Calculated properties

Within r²SCAN, YSc5N6 (space group Pmmm) (+1.6% biaxial strain in the (001) plane) is found to have an average volume per atom of 12.3 A^3/atom.

Within LDA, MnSO4 (space group Cmcm) (biaxially strained by +1.5% in the (100) plane, cell otherwise fixed) is found to have a total magnetic moment per atom of 0.83 μB per atom.

Within HSE06@PBE, LiBiO3 (space group R-3c) is found to have a calculated energy gap of 1.51 eV. As measured, LiBiO3 (Pccn) has an optical gap of 1.8 eV (diffuse reflectance).

Within HSE06, ordered Cd0.5Hg0.5Se (space group P-4m2) (ε_biax = -1% in the (001) plane) is found to have a calculated energy gap of 0.55 eV.

Within GGA-PBE, Tl2CdGeTe4 (space group I-42m) (+1% [001] uniaxial strain) is found to have a wavenumber of the lowest-lying optical phonon at the Brillouin zone centre (negative if imaginary) of 20.32 cm-1.

Ru7Rh3 (space group P3m1) (ε_biax = +1% in the (10-10) plane) was studied in GGA-PBEsol, where its unit-cell parameter c equals 21.54 Å, its D_calc equals 12.44 g cm⁻³, its average nearest-neighbour interatomic distance equals 2.629 Å, its min. Rh–1NN distance equals 2.658 Å, its distance from Rh to its farthest first-shell neighbor equals 2.735 Å and its strain perpendicular to the (10-10) plane equals -0.659 %.

Within GGA-PBEsol, Mn3GaN (space group Pm-3m) (FM) is found to have a DOS within ~0.4 eV of EF of 0.768 states/eV per atom, a spin polarisation of the electronic states near the Fermi level of -16.40 % and a largest local spin magnetic moment μ_spin of 0.871 μ_B. As measured, Mn3GaN (cubic, Pm-3m) has an ordered moment of 2.34 μB (for Mn, 4.2 K).

hexagonal CuSe (pressurized to 6 GPa) was studied in revPBE+SOC, where its DOS within ~0.4 eV of EF equals 0.303 states/eV per atom.

CuBiO2 (space group P3m1) (pressurized to 8 GPa) was studied in GGA-PBE, where its unit-cell edge length a equals 3.889 Å, its unit-cell parameter c equals 4.671 Å, its D_calc equals 8.264 g cm⁻³, its average nearest-neighbour interatomic distance equals 2.178 Å, its min. Cu–1NN distance equals 2.195 Å and its distance from Cu to its farthest first-shell neighbor equals 2.268 Å.

LuNi9Si4 (space group I4/mcm) was studied in GGA-PBE, where its unit-cell edge length a equals 7.746 Å and its unit-cell parameter c equals 11.38 Å.

Sc2Ga2AlN5 (space group R3m) was studied in rev-vdW-DF2, where its direction-averaged hole mass mh (harmonic mean) equals 0.667 m_0.

Within LDA, HfCl4 (space group P2/c) (+0.5% uniaxial strain along [001]) (remark: doubtful: the differences between the cells may be largely numerical noise or rounding) is found to have an electron band mass of 2.59 m_0.